Calculated properties

According to r2SCAN, tetragonal calcium chromate (I41/amd) has a phonon contribution to the Helmholtz free energy (T = 50 K) of 75 meV atom⁻¹, a phonon contribution to the Helmholtz free energy (T = 100 K) of 73 meV atom⁻¹, a phonon contribution to the Helmholtz free energy (T = 200 K) of 63 meV atom⁻¹, a phonon contribution to the Helmholtz free energy (T = 298 K) of 46 meV atom⁻¹, a phonon contribution to the Helmholtz free energy (T = 600 K) of -41 meV atom⁻¹ and a phonon contribution to the Helmholtz free energy (T = 1000 K) of -210 meV atom⁻¹.
According to r2SCAN, HoMoB4 (Pbam) has a phonon contribution to the Helmholtz free energy (T = 50 K) of 88 meV atom⁻¹, a phonon contribution to the Helmholtz free energy (T = 100 K) of 87 meV atom⁻¹, a phonon contribution to the Helmholtz free energy (T = 200 K) of 81 meV atom⁻¹, a phonon contribution to the Helmholtz free energy (T = 298 K) of 70 meV atom⁻¹, a phonon contribution to the Helmholtz free energy (T = 600 K) of 3 meV atom⁻¹ and a phonon contribution to the Helmholtz free energy (T = 1000 K) of -138 meV atom⁻¹.
According to r2SCAN+U, orthorhombic chromium uranate (Pbcn) has a phonon contribution to the Helmholtz free energy (T = 50 K) of 65 meV atom⁻¹, a phonon contribution to the Helmholtz free energy (T = 100 K) of 64 meV atom⁻¹, a phonon contribution to the Helmholtz free energy (T = 200 K) of 56 meV atom⁻¹, a phonon contribution to the Helmholtz free energy (T = 298 K) of 40 meV atom⁻¹, a phonon contribution to the Helmholtz free energy (T = 600 K) of -45 meV atom⁻¹ and a phonon contribution to the Helmholtz free energy (T = 1000 K) of -212 meV atom⁻¹.
According to r2SCAN, tetragonal PtGaTaO6 (P42nm) has a phonon contribution to the Helmholtz free energy (T = 50 K) of 73 meV atom⁻¹, a phonon contribution to the Helmholtz free energy (T = 100 K) of 72 meV atom⁻¹, a phonon contribution to the Helmholtz free energy (T = 200 K) of 64 meV atom⁻¹, a phonon contribution to the Helmholtz free energy (T = 298 K) of 49 meV atom⁻¹, a phonon contribution to the Helmholtz free energy (T = 600 K) of -31 meV atom⁻¹ and a phonon contribution to the Helmholtz free energy (T = 1000 K) of -191 meV atom⁻¹.
At the r2SCAN+rVV10 level, tetragonal AgMgZn2Se4 (I-42m) shows a phonon contribution to the Helmholtz free energy (T = 50 K) of 26 meV atom⁻¹, a phonon contribution to the Helmholtz free energy (T = 100 K) of 20 meV atom⁻¹, a phonon contribution to the Helmholtz free energy (T = 200 K) of -4 meV atom⁻¹, a phonon contribution to the Helmholtz free energy (T = 298 K) of -39 meV atom⁻¹, a phonon contribution to the Helmholtz free energy (T = 600 K) of -189 meV atom⁻¹ and a phonon contribution to the Helmholtz free energy (T = 1000 K) of -449 meV atom⁻¹.
At the r2SCAN level, orthorhombic Sr2Si (Pnma) shows a phonon contribution to the Helmholtz free energy (T = 50 K) of 23 meV atom⁻¹, a phonon contribution to the Helmholtz free energy (T = 100 K) of 17 meV atom⁻¹, a phonon contribution to the Helmholtz free energy (T = 200 K) of -9 meV atom⁻¹, a phonon contribution to the Helmholtz free energy (T = 298 K) of -45 meV atom⁻¹, a phonon contribution to the Helmholtz free energy (T = 600 K) of -202 meV atom⁻¹ and a phonon contribution to the Helmholtz free energy (T = 1000 K) of -470 meV atom⁻¹.
According to r2SCAN+rVV10, monoclinic MnZrSe3 (P21/m) has a phonon contribution to the Helmholtz free energy (T = 50 K) of 26 meV atom⁻¹, a phonon contribution to the Helmholtz free energy (T = 100 K) of 21 meV atom⁻¹, a phonon contribution to the Helmholtz free energy (T = 200 K) of -1 meV atom⁻¹, a phonon contribution to the Helmholtz free energy (T = 298 K) of -34 meV atom⁻¹, a phonon contribution to the Helmholtz free energy (T = 600 K) of -180 meV atom⁻¹ and a phonon contribution to the Helmholtz free energy (T = 1000 K) of -433 meV atom⁻¹.
According to r2SCAN, GdCuO2 (R-3m) has a phonon contribution to the Helmholtz free energy (T = 50 K) of 52 meV atom⁻¹, a phonon contribution to the Helmholtz free energy (T = 100 K) of 49 meV atom⁻¹, a phonon contribution to the Helmholtz free energy (T = 200 K) of 34 meV atom⁻¹, a phonon contribution to the Helmholtz free energy (T = 298 K) of 11 meV atom⁻¹, a phonon contribution to the Helmholtz free energy (T = 600 K) of -99 meV atom⁻¹ and a phonon contribution to the Helmholtz free energy (T = 1000 K) of -301 meV atom⁻¹.
According to r2SCAN+U, orthorhombic MnSe2O5 (Pbcn) has a phonon contribution to the Helmholtz free energy (T = 50 K) of 63 meV atom⁻¹, a phonon contribution to the Helmholtz free energy (T = 100 K) of 61 meV atom⁻¹, a phonon contribution to the Helmholtz free energy (T = 200 K) of 48 meV atom⁻¹, a phonon contribution to the Helmholtz free energy (T = 298 K) of 28 meV atom⁻¹, a phonon contribution to the Helmholtz free energy (T = 600 K) of -69 meV atom⁻¹ and a phonon contribution to the Helmholtz free energy (T = 1000 K) of -255 meV atom⁻¹.
According to r2SCAN+rVV10, Ag2CdSnS4 (I-42m) has a phonon contribution to the Helmholtz free energy (T = 50 K) of 30 meV atom⁻¹, a phonon contribution to the Helmholtz free energy (T = 100 K) of 23 meV atom⁻¹, a phonon contribution to the Helmholtz free energy (T = 200 K) of -2 meV atom⁻¹, a phonon contribution to the Helmholtz free energy (T = 298 K) of -37 meV atom⁻¹, a phonon contribution to the Helmholtz free energy (T = 600 K) of -187 meV atom⁻¹ and a phonon contribution to the Helmholtz free energy (T = 1000 K) of -446 meV atom⁻¹.
At the r2SCAN level, trigonal Ag3Mg2SbO6 (P3112) shows a phonon contribution to the Helmholtz free energy (T = 50 K) of 62 meV atom⁻¹, a phonon contribution to the Helmholtz free energy (T = 100 K) of 60 meV atom⁻¹, a phonon contribution to the Helmholtz free energy (T = 200 K) of 49 meV atom⁻¹, a phonon contribution to the Helmholtz free energy (T = 298 K) of 30 meV atom⁻¹, a phonon contribution to the Helmholtz free energy (T = 600 K) of -64 meV atom⁻¹ and a phonon contribution to the Helmholtz free energy (T = 1000 K) of -245 meV atom⁻¹.
According to r2SCAN+rVV10, Ag2ScAlTe4 (I-4) has a phonon contribution to the Helmholtz free energy (T = 50 K) of 22 meV atom⁻¹, a phonon contribution to the Helmholtz free energy (T = 100 K) of 14 meV atom⁻¹, a phonon contribution to the Helmholtz free energy (T = 200 K) of -16 meV atom⁻¹, a phonon contribution to the Helmholtz free energy (T = 298 K) of -57 meV atom⁻¹, a phonon contribution to the Helmholtz free energy (T = 600 K) of -225 meV atom⁻¹ and a phonon contribution to the Helmholtz free energy (T = 1000 K) of -508 meV atom⁻¹.
At the r2SCAN level, orthorhombic Ca3TaN3 (Cmcm) shows a phonon contribution to the Helmholtz free energy (T = 50 K) of 55 meV atom⁻¹, a phonon contribution to the Helmholtz free energy (T = 100 K) of 53 meV atom⁻¹, a phonon contribution to the Helmholtz free energy (T = 200 K) of 41 meV atom⁻¹, a phonon contribution to the Helmholtz free energy (T = 298 K) of 21 meV atom⁻¹, a phonon contribution to the Helmholtz free energy (T = 600 K) of -79 meV atom⁻¹ and a phonon contribution to the Helmholtz free energy (T = 1000 K) of -268 meV atom⁻¹.
According to r2SCAN+U, FeSO3 (R-3) has a phonon contribution to the Helmholtz free energy (T = 50 K) of 76 meV atom⁻¹, a phonon contribution to the Helmholtz free energy (T = 100 K) of 75 meV atom⁻¹, a phonon contribution to the Helmholtz free energy (T = 200 K) of 65 meV atom⁻¹, a phonon contribution to the Helmholtz free energy (T = 298 K) of 49 meV atom⁻¹, a phonon contribution to the Helmholtz free energy (T = 600 K) of -35 meV atom⁻¹ and a phonon contribution to the Helmholtz free energy (T = 1000 K) of -200 meV atom⁻¹.
According to r2SCAN, orthorhombic Ge(PO4)F (Pnma) has a phonon contribution to the Helmholtz free energy (T = 50 K) of 93 meV atom⁻¹, a phonon contribution to the Helmholtz free energy (T = 100 K) of 92 meV atom⁻¹, a phonon contribution to the Helmholtz free energy (T = 200 K) of 86 meV atom⁻¹, a phonon contribution to the Helmholtz free energy (T = 298 K) of 73 meV atom⁻¹, a phonon contribution to the Helmholtz free energy (T = 600 K) of 5 meV atom⁻¹ and a phonon contribution to the Helmholtz free energy (T = 1000 K) of -137 meV atom⁻¹.
At the r2SCAN+rVV10 level, monoclinic ordered CdSnAs1.5P0.5 (C2) shows a phonon contribution to the Helmholtz free energy (T = 50 K) of 28 meV atom⁻¹, a phonon contribution to the Helmholtz free energy (T = 100 K) of 22 meV atom⁻¹, a phonon contribution to the Helmholtz free energy (T = 200 K) of -1 meV atom⁻¹, a phonon contribution to the Helmholtz free energy (T = 298 K) of -35 meV atom⁻¹, a phonon contribution to the Helmholtz free energy (T = 600 K) of -182 meV atom⁻¹ and a phonon contribution to the Helmholtz free energy (T = 1000 K) of -437 meV atom⁻¹.